## amorphous HfO2 surface with an F coverage of 6.7 nm⁻², etch step *HfF5 + HF(g) → *HfF5-F + H (on 1 O) (HF splitting its H-F bond), at a site where one Hf atom starts bonded to F at 1.89, F at 2.06, F at 2.09, F at 2.15, F at 2.16, O at 1.96 Å, 1.19 nm² cell
r²SCAN+rVV10 results
remark: one patch of a glass that a learned potential made; one site of one small amorphous model; the surface is metastable, as it has a lower form
Bader charge of the reacting Hf atom at the transition state: 2.86 e
Bader charge of the reacting O atom at the transition state: -1.38 e
Bader charge of the reacting F atom at the transition state: -0.75 e
Bader charge of the reacting H atom at the transition state: 0.68 e